First-principles data

| Crystal | Symmetry | Theory | Formation energy per atom [eV/atom] |
|---|---|---|---|
| CdAcPO | P4/nmm | DFT (r2SCAN) | -1.99 |
| Cu4HfY | P4/mmm | DFT (r2SCAN) | -0.13 |
| Sr3LaPt8 | R3m | DFT (r2SCAN) | -1.00 |
| AgLa2Sb | P4/mmm | r²SCAN+rVV10 | -0.79 |
| quadruple perovskite Fe4Cu3NdO12 | - | r²SCAN+U | -1.62 |
| Ta3W2 | I4/mmm | DFT (r2SCAN) | -0.09 |
| Ra3Na4P4 | Immm | r²SCAN+rVV10 | -0.83 |
| SnIn2Mg9 | P4/mmm | DFT (r2SCAN) | -0.12 |
| Sr4Pt3Ag | Pmm2 | DFT (r2SCAN) | -0.75 |
| BeY6Br10 | P-1 | r²SCAN+rVV10 | -1.72 |
| HfSc2YS6 | R3 | DFT (r2SCAN) | -2.07 |
| Na3NiMn3S8 | R-3m | DFT (r2SCAN) | -0.94 |
| ScTe2 | Cmcm | r²SCAN+rVV10 | -1.14 |
| UInCsBr6 | P-31c | r²SCAN+U | -1.55 |
| VNb3C2As2 | P3m1 | DFT (r2SCAN) | -0.70 |
| PdS2O6F2 | P-3 | r²SCAN+rVV10 | -1.38 |
| C18H13BrSe | P-1 | r²SCAN+rVV10 | 0.04 |
| RhPtAl | I4mm | DFT (r2SCAN) | -0.78 |
| PaBr11 | P-1 | r²SCAN+rVV10 | -0.77 |
| Pt3InO6 | Cmmm | DFT (r2SCAN) | -0.88 |
| Rh4Ag3SrO12 | Im-3 | DFT (r2SCAN) | -0.94 |
| C8H4Cl12CuN6 | P-1 | r²SCAN+rVV10 | -0.14 |
| Zn3TeO6 | R-3 | DFT (r2SCAN) | -1.44 |
| CuLaP | P63/mmc | DFT (r2SCAN) | -1.13 |